r2SCAN meta-GGA predicts that HfTi$_3$N (Pmn2$_1$) has a G-modulus of 62 GPa and a Young's modulus of elasticity of 163 GPa.